DFT results

With DFT (r2SCAN), we obtain for La7NiPt4 (Cm) a principal component of the electric field gradient at the nickel site of -3.58 ×10²¹ V/m², an EFG asymmetry parameter η at the Ni site of 0.17, a magnitude of the Ni quadrupole coupling constant of 14.0 MHz and a position of the highest-frequency peak in the nickel NQR spectrum of 7.05 MHz.
Calculations on Gd₃ZrO (gadolinium zirconium oxide) (No. 221) with DFT (r2SCAN) (remark: metallic, and in good metals electrons carry most of the heat) yield a B/G ratio of 1.69, a longitudinal wave velocity of 3.76 km/s, a transverse elastic wave velocity vt of 2.16 km/s, a mean acoustic wave velocity of 2.40 km/s, a Debye temperature (ΘD) of 249 K and a minimum lattice contribution to the thermal conductivity of 0.55 W/m-K.